Calculated properties

At the hybrid DFT (HSE06) level, interstitial H near the interface of SiO2 on the polar faces of GaN (2.4 Å into the amorphous SiO2 from interface 2, the N face, (000-1), of GaN against SiO2, bonded to 1 O at charge +1, bonded to 1 Ga at charge -1) (remark: one site in one model; its depth differs with its charge; this method missed its lab check) shows an energy of the +1/-1 transition level relative to the valence-band edge of GaN of 3.17 eV, an EC − Et (+1/-1, GaN) of 0.04 eV, a (+1/-1) charge transition level above the a-SiO₂ VBM of 4.21 eV and a separation between the amorphous SiO₂ conduction-band edge and the +1/-1 trap level, EC − Et of 3.26 eV.